Ba2ErNpS6 (space group No. 14) | r2SCAN+rVV10 | electric field gradient V_zz at Ba: -3.83 ×10²¹ V/m² | η_Q(Ba): 0.63 | magnitude of e²qQ/h at the Ba site: 21.9 MHz | frequency of the uppermost Ba NQR line: 11.6 MHz
Ti6Ga2C (space group No. 189) | r²SCAN | electric field gradient V_zz at Ga: 9.95 ×10²¹ V/m² | η_Q(Ga): 0.02 | magnitude of e²qQ/h at the Ga site: 41.1 MHz | frequency of the uppermost Ga NQR line: 20.6 MHz | electric field gradient V_zz at C: -1.57 ×10²¹ V/m² | η_Q(C): 0.01